Q: What does r²SCAN give for Hf4Ta3 intermetallic (P6/mmm)?
A: The calculated density is 14.56 g/cm³, the ΔE vs. competing phases is 138 meV/atom, the E_coh is 6.91 eV/atom and the total density of states (TDOS) at EF is 1.37 per eV per atom.

Task: estimate the a learned potential, on a structure that the potential relaxed and DFT didn't result for the lanthanum copper oxide La2Cu3O6 (C2/m).
Answer: equilibrium volume V0 from ML force field relaxation only (no DFT relaxation) 12.74 A^3/atom, MLFF formation energy E_form of the MLFF-optimised structure without DFT re-optimisation -2.086 eV/atom and energy relative to competing phases from a machine-learning potential, on a geometry optimized with the potential but not with DFT 54 meV/atom

Q: What does r²SCAN give for the titanium manganese hydride TiMnH (Pmma)?
A: The net magnetization is 0.00 μ_B/atom.

Q: What does r2SCAN+rVV10 give for SnNbF6 (Cmce)?
A: The net magnetization is 0.00 μ_B/atom.

Q: What does r2SCAN+rVV10 give for CrSeAt (Pmmn) (remark: the magnetic order is undecided)?
A: The maximum atomic magnetic moment μ_max is 2.96 μB, the magnetization is 0.41 T and the min(E_non-FM) − EFM is 1 meV per magnetic atom.

Q: What does r²SCAN give for the hafnium oxide Hf3O5 (P21)?
A: The average volume per atom is 12.2 A^3/atom.

Task: estimate the r²SCAN result for the rhenium manganese germanide ReMnGe2 (P21/m).
Answer: formation energy from the elements -0.02 eV/atom

Q: What does r2SCAN+U give for the copper iron titanium oxide Cu4FeTiO6 (P1)?
A: The formation energy from the elements is -1.51 eV/atom.

Q: What does r²SCAN give for YAl3O6 (C2/c)?
A: The calculated minimum direct energy gap is 5.53 eV.

Task: estimate the HSE06 result for LiAsN2 (I-42d).
Answer: calculated minimum direct energy gap 5.06 eV

Q: What does r2SCAN+rVV10 give for MgHfPt2Sb2 (Pmn21)?
A: The average volume per atom is 20.0 A^3/atom.

Q: What does r²SCAN give for orthorhombic CrB?
A: The G is 239.6 GPa and the Young's modulus is 562 GPa.

Task: estimate the r2SCAN+U result for CrO(PO4) (Pnma).
Answer: bulk modulus K 40 GPa

Task: estimate the r²SCAN result for the (001) surface of Sr2CoN2 (I4/mmm).
Answer: surface energy γ 0.70 J/m2

Task: estimate the r²SCAN result for NaBaAlWO6 (P1).
Answer: average volume per atom 13.6 A^3/atom

Q: What does r²SCAN give for the barium iron arsenide BaFeAs2 (Imm2)?
A: The average volume per atom is 24.5 A^3/atom.

Q: What does r2SCAN+rVV10 give for the vanadium oxide V2O5 (P4/nmm)?
A: The net magnetization is 0.00 μ_B/atom.

Q: What does r2SCAN+rVV10 give for the beryllium platinum selenide BePtSe3 (Cmcm)?
A: The average volume per atom is 21.5 A^3/atom.

Q: What does r²SCAN give for Ti4CrAl3 intermetallic (P4/mmm)?
A: The calculated density is 4.15 g/cm³, the ΔE vs. competing phases is 58 meV/atom, the E_coh is 4.43 eV/atom and the total density of states (TDOS) at EF is 0.68 per eV per atom.

Task: estimate the r2SCAN+rVV10 result for TiRuTeO7 (P63mc).
Answer: net magnetization 0.00 μ_B/atom

Q: What does r²SCAN give for V4Fe8Ga3Si (Pm-3m)?
A: The calculated density is 7.77 g/cm³, the ΔE vs. competing phases is 26 meV/atom, the E_coh is 4.54 eV/atom and the total density of states (TDOS) at EF is 0.40 per eV per atom.

Q: What does HSE06 give for MgBe6C2N2 (R-3m)?
A: The calculated energy gap is 2.82 eV.

Task: estimate the r²SCAN result for Sr2LuYAl2Ti2O12 (P1).
Answer: net magnetization 0.00 μ_B/atom

Q: What does r2SCAN+U give for the potassium uranium oxide KU2O6 (P4mm)?
A: The average volume per atom is 16.9 A^3/atom.